Q: What does r²SCAN+rVV10 give for Bi substituting for Se (next to 4 Cu) in Cu4TeSe5 in Pmmn (1 in 20) (remark: doubtful: it includes the strain energy of another functional's geometry)?
A: The substitutional energy is 1.12 eV.

Task: estimate the DFT (PBEsol) result for the Cu_Co defect in CoRu5 in P-3m1 (25% Cu).
Answer: lattice parameter a 2.674 Å, lattice parameter c 25.10 Å, average distance from the impurity site to the 12 nearest atoms 2.655 Å and relative change in volume per atom 0.511 %

Task: estimate the vdW-DF2 result for CuLaMgAs2 in P3m1.
Answer: hole conductivity effective mass (directional harmonic mean) 0.342 m₀

Task: estimate the vdW-DF result for the Ag_Si defect in TiSi2 (titanium disilicide) in P3212 (1 in 18).
Answer: mean density of states in a window of roughly ±0.4 eV centred on E_F 0.534 states/eV per atom

Task: estimate the B3LYP result for perovskite yttrium scandate.
Answer: calculated widest gap in the density of states around E_F 6.547 eV and calculated ε(lowest unoccupied) − ε(highest occupied) 6.547 eV
Measurements on YScO3 (amorphous) find a band gap of 6.0 eV (film).

Q: What does r²SCAN+rVV10 give for a (110)-oriented surface of B2 ZnSc (14.0 Å film)?
A: The mean density of states in a window of roughly ±0.2 eV centred on E_F is 0.966 states/eV per atom.

Q: What does hybrid DFT (HSE06) give for the Al_B defect (4-fold site) in VB3 in C2/m (1 in 18)?
A: The mean density of states in a window of roughly ±0.4 eV centred on E_F is 0.152 states/eV per atom.

Q: What does hybrid DFT (HSE06) give for CuBSe2 in Pna21?
A: The calculated band gap is 2.70 eV.

Q: What does optB88-vdW give for the Vac_Ta⁰ defect in CoFeTaTi in F-43m (32-atom cell) (remark: doubtful)?
A: The total magnetization of the cell is 10.81 Bohr magnetons.

Task: estimate the DFT (r2SCAN) result for Au substituting for Mg in MgVO3 in Cmcm (1 in 6) (remark: doubtful).
Answer: calculated widest gap in the density of states around E_F 0.912 eV

Task: estimate the hybrid DFT (HSE06) result for a (100)-oriented surface of Al3P2Sb in Imm2 (12.1 Å film).
Answer: ionization potential 5.86 eV

Task: estimate the DFT (PBEsol) result for AuRu2Y3 in P4/mmm (remark: without LO-TO splitting).
Answer: highest Γ-point phonon frequency 214 cm⁻¹

Q: What does SCAN give for a neutral N-on-S antisite in Sc4SnN2S in P-6m2 (32-atom cell)?
A: The mean density of states in a window of roughly ±0.4 eV centred on E_F is 0.329 states/eV per atom.

Task: estimate the hybrid DFT (HSE06) result for Bi substituting for Te (4-fold site) in InGaSTe in Pm (1 in 8) (remark: doubtful).
Answer: total magnetization of the cell 0.500 Bohr magnetons and largest local spin magnetic moment μ_spin 0.071 Bohr magnetons

Task: estimate the DFT (r2SCAN) result for In3PdTiZr11 in P4mm.
Answer: lattice parameter a 4.411 Å and lattice parameter c 17.66 Å

Q: What does revTPSS give for the Ga_Al defect in AlAgSiS4 in I-4 (1 in 5) (remark: doubtful: it includes the strain energy of another functional's geometry)?
A: The substitutional energy is 0.99 eV.

Q: What does DSH give for the Bi_Pt defect in half-Heusler PtTiGe in F-43m (12.5% Bi) (remark: doubtful: the moment doesn't fit the electron count, so bands are partly filled on this k-mesh)?
A: The calculated ε(lowest unoccupied) − ε(highest occupied) is 0.000 eV, the total magnetization of the cell is 3.25 Bohr magnetons and the largest local spin magnetic moment μ_spin is 0.879 Bohr magnetons.

Task: estimate the BEEF-vdW result for Ni5Co2Fe5 in C2/m.
Answer: mean density of states in a window of roughly ±0.4 eV centred on E_F 0.904 states/eV per atom, spin polarisation near the Fermi level -56.51 % and largest local spin magnetic moment μ_spin 2.657 Bohr magnetons

Q: What does DFT (PBEsol) give for Y substituting for U in UIr2 in Fd-3m (1 in 8)?
A: The substitutional energy is -0.74 eV.

Q: What does DFT (PBEsol) give for Na2CN2 (sodium cyanamide) in C2/m?
A: The atomic volume is 12.9 Å^3/atom.

Task: estimate the rev-vdW-DF2 result for the Pb_Al defect (site 3 of 4) in ZrHf2Al4C6 in R3m (1 in 16).
Answer: mean density of states in a window of roughly ±0.4 eV centred on E_F 0.121 states/eV per atom

Q: What does DFT (r2SCAN) give for a (100)-oriented surface of VUC2 in Pnma (8.3 Å film) (remark: doubtful: the cell isn't fully relaxed)?
A: The surface energy σ is 3.06 J m⁻².

Task: estimate the DFT (r2SCAN) result for Ni substituting for Sc in wolframite-type ScTaO4 in P2/c (1 in 8).
Answer: calculated widest gap in the density of states around E_F 1.926 eV and calculated ε(lowest unoccupied) − ε(highest occupied) 0.526 eV

Q: What does DFT (LDA) give for S substituting for P (site 1 of 2) in In2NP in P3m1 (1 in 8) (remark: doubtful: it includes the strain energy of another functional's geometry)?
A: The substitutional energy is -1.15 eV.